First-principles data

[PBEsol] Au2 Ba1 Ga2 Sc1 (No. 164): elastic stiffness c33 = 106.5 GPa, elastic stiffness c44 = 18.52 GPa, Poisson's ratio from the Hill-averaged bulk and shear moduli = 0.310, aggregate compressional wave velocity VP = 3.592 km/s, isotropic aggregate VS = 1.884 km/s, Debye temperature derived from elastic moduli = 222.4 K
[PBEsol] C1 Ga1 Ta1 Zr1 (No. 164): elastic stiffness c33 = 276.2 GPa, elastic stiffness c44 = 123.3 GPa, Poisson's ratio from the Hill-averaged bulk and shear moduli = 0.229, aggregate compressional wave velocity VP = 5.744 km/s, isotropic aggregate VS = 3.406 km/s, Debye temperature derived from elastic moduli = 453.3 K
[HSE06] Co1 Cr3 Nb2 (No. 166): elastic stiffness c33 = 473.4 GPa, elastic stiffness c44 = 46.71 GPa, Poisson's ratio from the Hill-averaged bulk and shear moduli = 0.382, aggregate compressional wave velocity VP = 6.365 km/s, isotropic aggregate VS = 2.785 km/s, Debye temperature derived from elastic moduli = 396.5 K
[PBEsol] Cd2 Pd1 (No. 140): elastic stiffness c33 = 109.7 GPa, elastic stiffness c44 = 33.97 GPa, maximum phonon frequency at Γ (simulation cell) = 218.4 cm⁻¹, directionally averaged bare plasma frequency = 5.704 eV, unscreened plasma energy in the basal plane = 6.382 eV, Drude ħω_p (c-axis component) = 4.019 eV
[SG4] Cs2K2OAt2 (I4/mmm): elastic stiffness c33 = 13.82 GPa, elastic stiffness c44 = 1.56 GPa, Poisson's ratio from the Hill-averaged bulk and shear moduli = 0.295
[PBEsol] Ba1 Bi2 Mg2 O8 (No. 148): elastic stiffness c33 = 46.38 GPa, elastic stiffness c44 = 28.89 GPa, Poisson's ratio from the Hill-averaged bulk and shear moduli = 0.284, aggregate compressional wave velocity VP = 3.664 km/s, isotropic aggregate VS = 2.011 km/s, Debye temperature derived from elastic moduli = 274.0 K
[PBEsol] P2 Ru3 (No. 164): elastic stiffness c33 = 300.0 GPa, elastic stiffness c44 = 149.3 GPa, Poisson's ratio from the Hill-averaged bulk and shear moduli = 0.326, aggregate compressional wave velocity VP = 6.500 km/s, isotropic aggregate VS = 3.302 km/s, Debye temperature derived from elastic moduli = 462.6 K
[HSE06+D3(BJ)] Pt1 Se3 Te1 Ti1 (No. 156): elastic stiffness c33 = 61.12 GPa, elastic stiffness c44 = 31.53 GPa, Poisson's ratio from the Hill-averaged bulk and shear moduli = 0.243